Computed values

We ran GGA-PBEsol on the (11-20) face of ordered In0.5Al0.5Sb in P3m1 (thickness t = 6.8 Å) (remark: doubtful: it includes the strain energy of another functional's geometry) and found that its specific surface energy is 0.5 J m⁻².
We ran LDA on the (001) face of Ti3CN2 in I4/mmm (thickness t = 6.4 Å) (remark: doubtful: it includes the strain energy of another functional's geometry) and found that its specific surface energy is 1.6 J m⁻².